Simulation summary

Within r²SCAN, InPdSc2 [P4/mmm, #123] is found to have a (ρλ)_max (worst transport axis) of 14.3 ×10⁻¹⁶ Ω m².
Within r²SCAN, RuMgY2C [P4/mmm, #123] is found to have a (ρλ)_max (worst transport axis) of 28.7 ×10⁻¹⁶ Ω m².
Ba2Pd5Zn12 [R-3m] was studied in r²SCAN, where its (ρλ)_max (worst transport axis) equals 23.2 ×10⁻¹⁶ Ω m².
Within r²SCAN, PtRhBa2Ge [P4/nmm, #129] is found to have a (ρλ)_max (worst transport axis) of 155 ×10⁻¹⁶ Ω m².
Within r²SCAN+rVV10, Y8Ge3Te5 [R-3m] is found to have a (ρλ)_max (worst transport axis) of 32.0 ×10⁻¹⁶ Ω m².
Within r²SCAN, FeMn2Si [I4/mmm, #139] is found to have a (ρλ)_max (worst transport axis) of 36.4 ×10⁻¹⁶ Ω m² and a degree of transport spin polarisation of 8 %.
Sn3CoAg2Se8 [R-3m, #166] was studied in r²SCAN, where its (ρλ)_max (worst transport axis) equals 130 ×10⁻¹⁶ Ω m² and its degree of transport spin polarisation equals 98 %.
Au2PtNi [R3m, #160] was studied in r²SCAN, where its (ρλ)_max (worst transport axis) equals 30.9 ×10⁻¹⁶ Ω m².
VEuNaO4 [Cmcm, #63] was studied in r²SCAN, where its (ρλ)_max (worst transport axis) equals 856 ×10⁻¹⁶ Ω m² and its degree of transport spin polarisation equals 100 %.
ZnIr3Mo2 [P4/mmm, #123] was studied in r²SCAN, where its (ρλ)_max (worst transport axis) equals 13.2 ×10⁻¹⁶ Ω m².
Within r²SCAN, TiCrN2 [R-3m, #166] is found to have a (ρλ)_max (worst transport axis) of 18.6 ×10⁻¹⁶ Ω m² and a degree of transport spin polarisation of -82 %.
Within r²SCAN, BaMnPdAs2 [I-4m2] is found to have a (ρλ)_max (worst transport axis) of 152 ×10⁻¹⁶ Ω m².
Hf4FeGa3 [Pmm2] was studied in r²SCAN, where its (ρλ)_max (worst transport axis) equals 46.3 ×10⁻¹⁶ Ω m².
Within r²SCAN, Al2NiTa6 [P-62m, #189] is found to have a (ρλ)_max (worst transport axis) of 65.8 ×10⁻¹⁶ Ω m².
ZnMg11Y [C2/m, #12] was studied in r²SCAN, where its (ρλ)_max (worst transport axis) equals 21.9 ×10⁻¹⁶ Ω m².
Within r²SCAN, InMg2LaGe [I4mm, #107] is found to have a (ρλ)_max (worst transport axis) of 26.2 ×10⁻¹⁶ Ω m² and a degree of transport spin polarisation of 19 %.
Ga5In4Ag [C2, #5] was studied in r²SCAN, where its (ρλ)_max (worst transport axis) equals 14.1 ×10⁻¹⁶ Ω m².
AlAgPtPd [P4mm, #99] was studied in r²SCAN, where its (ρλ)_max (worst transport axis) equals 12.6 ×10⁻¹⁶ Ω m².
Within r²SCAN, Y3Mg3PdCuZn [P-6] is found to have a (ρλ)_max (worst transport axis) of 23.3 ×10⁻¹⁶ Ω m².
Within r²SCAN, Pt6La2BSb [Cm, #8] is found to have a (ρλ)_max (worst transport axis) of 30.0 ×10⁻¹⁶ Ω m².
Bi2Sc2Ca2S [I4/mmm, #139] was studied in r²SCAN+rVV10, where its (ρλ)_max (worst transport axis) equals 87.6 ×10⁻¹⁶ Ω m² and its degree of transport spin polarisation equals 29 %.
PtPdLaCa [Amm2, #38] was studied in r²SCAN, where its (ρλ)_max (worst transport axis) equals 20.3 ×10⁻¹⁶ Ω m².
AlMg14Sb [Amm2, #38] was studied in r²SCAN, where its (ρλ)_max (worst transport axis) equals 17.7 ×10⁻¹⁶ Ω m².
BiAlAu5 [P4/mmm, #123] was studied in r²SCAN, where its (ρλ)_max (worst transport axis) equals 14.9 ×10⁻¹⁶ Ω m².
Ga3Ir [Cmcm, #63] was studied in r²SCAN, where its (ρλ)_max (worst transport axis) equals 26.9 ×10⁻¹⁶ Ω m².
Ga3Pd2Mg2 [C2/m, #12] was studied in r²SCAN, where its (ρλ)_max (worst transport axis) equals 23.8 ×10⁻¹⁶ Ω m².
Within r²SCAN, Mg9La2Ca [R-3m, #166] is found to have a (ρλ)_max (worst transport axis) of 22.0 ×10⁻¹⁶ Ω m².
Within r²SCAN+rVV10, Ba5SiAt4 [I4/m, #87] is found to have a (ρλ)_max (worst transport axis) of 40.4 ×10⁻¹⁶ Ω m².
Sr2Ir7In12 [P-6] was studied in r²SCAN, where its (ρλ)_max (worst transport axis) equals 29.2 ×10⁻¹⁶ Ω m².
SnMn3 [Pmmn, #59] was studied in r²SCAN, where its (ρλ)_max (worst transport axis) equals 28.1 ×10⁻¹⁶ Ω m² and its degree of transport spin polarisation equals -37 %.
NdB2C2 [P4/mbm, #127] was studied in r²SCAN, where its (ρλ)_max (worst transport axis) equals 15.6 ×10⁻¹⁶ Ω m².
NbMnS4 [C2/m, #12] was studied in r²SCAN+rVV10, where its (ρλ)_max (worst transport axis) equals 139 ×10⁻¹⁶ Ω m² and its degree of transport spin polarisation equals 46 %.